Q: What does PET-OMAD-S (machine-learned potential) give for Pt2Mo-type Ni2V (remark: without LO-TO splitting)?
A: The highest optical phonon frequency at Γ is 280 cm⁻¹.

Task: estimate the SevenNet-0 (machine-learned potential) result for Co6MoTi (space group P4/mmm) (remark: without LO-TO splitting).
Answer: highest optical phonon frequency at Γ 233 cm⁻¹

Task: estimate the MEAM (force field) result for Al2NiTi (space group I4/mmm) (uniaxial [001] strain of +4.5%, laterally clamped) (remark: doubtful: it relaxed to a cell whose proportions differ from the given one's by over 8%; without LO-TO splitting).
Answer: highest optical phonon frequency at Γ 362 cm⁻¹

Q: What does rev-vdW-DF2 give for rock-salt LaSe (space group Fm-3m) (at 3 GPa) (remark: without LO-TO splitting)?
A: The highest optical phonon frequency at Γ is 195 cm⁻¹.

Q: What does PET-MAD-S 1.6 (machine-learned potential) give for ZrPdPb2 (space group P4/nmm) (remark: without LO-TO splitting)?
A: The highest optical phonon frequency at Γ is 146 cm⁻¹.

Task: estimate the SevenNet-0+D3(BJ) (machine-learned potential) result for YAgOS (space group Pmm2) (remark: without LO-TO splitting).
Answer: highest optical phonon frequency at Γ 363 cm⁻¹

Task: estimate the MACE-MPA-0 (machine-learned potential) result for Cu9TiPt2 (space group P4/mmm) (remark: without LO-TO splitting).
Answer: highest optical phonon frequency at Γ 232 cm⁻¹

Task: estimate the MEAM (force field) result for L12 Cu3Pd (space group Pm-3m) ((001) in-plane biaxial strain of +2%) (remark: without LO-TO splitting).
Answer: highest optical phonon frequency at Γ 211 cm⁻¹